{"formula": "tetragonal Hf3Y4", "sg": "I4/mmm, No. 139", "case": "(001)-plane biaxial strain: +3%", "xc": "HSE06", "calculated band gap [eV]": 0.00}
{"formula": "tetragonal N3Ti2Zr", "sg": "I4/mmm, No. 139", "case": "uniaxially strained by -2.25% along [110]", "xc": "HSE06", "calculated band gap [eV]": 0.00}
{"formula": "trigonal Mg6S2SeTe3", "sg": "P3m1, No. 156", "xc": "evGW0@r2SCAN", "calculated band gap [eV]": 3.29}
{"formula": "Al5N2P2Sb", "sg": "R3m", "xc": "PBEsol", "calculated band gap [eV]": 0.00}
{"formula": "monoclinic Co2NiPd", "sg": "P2_1/m, No. 11", "case": "using the Co2NiCu cell parameters", "xc": "HSE12s", "calculated band gap [eV]": 0.00}
{"formula": "BaSrMnSbO6", "sg": "F-43m", "xc": "PBEsol", "calculated band gap [eV]": 0.00}
{"formula": "rhombohedral IrNi3Ti4", "sg": "R-3m, No. 166", "case": "(0001)-plane biaxial strain: -0.8%", "xc": "SOGGA", "calculated band gap [eV]": 0.00}
{"formula": "tetragonal Fe2O3Pr2Se2", "sg": "I4/mmm, No. 139", "case": "(001)-plane biaxial strain: -1.5%", "xc": "PBEsol+DMFT", "remark": "4f levels left out", "calculated band gap [eV]": 1.72}
{"formula": "PuOs2Ge2", "sg": "I4/mmm", "xc": "LDA", "calculated band gap [eV]": 0.00}
{"formula": "orthorhombic Al3Ge3Ir2Rh4", "sg": "Pmmm, No. 47", "xc": "HSE06", "calculated band gap [eV]": 0.00}
{"formula": "trigonal CCr4NZn2", "sg": "P-3m1, No. 164", "xc": "PBEsol", "calculated band gap [eV]": 0.00}
{"formula": "C5H14ClN3", "sg": "P21/c", "case": "at 6 GPa", "xc": "PBEsol+D3(BJ)", "calculated band gap [eV]": 4.26}